Calculated properties

According to r2SCAN+rVV10, a tantalum interstitial defect (Ta_i) in BiSbTe3 (P2/m, monoclinic) (atomically ordered alloy) (remark: this charge state isn't settled) has a distance from the Ta atom to its nearest neighbour, Te (charge +5) of 2.65 Å, a distance from the Ta atom to its nearest neighbour, Te (charge +3) of 2.74 Å, a distance from the Ta atom to its nearest neighbour, Te (charge +2) of 2.79 Å, a distance from the Ta atom to its nearest neighbour, Sb (charge +1) of 2.76 Å and a distance from the Ta atom to its nearest neighbour, Te (charge -1) of 2.51 Å.